Computed values

Q: What does DFT (r2SCAN) give for Pd₂RhZn₃Zr₃ in #189?
A: The electric field gradient Vzz at Pd is 13.4 ×10²¹ V/m², the EFG asymmetry parameter η at the Pd site is 0.00, the abs(CQ) for Pd is 215 MHz, the position of the highest-frequency peak in the palladium NQR spectrum is 64.4 MHz, the electric field gradient Vzz at Zn is 2.56 ×10²¹ V/m² and the EFG asymmetry parameter η at the Zn site is 0.03.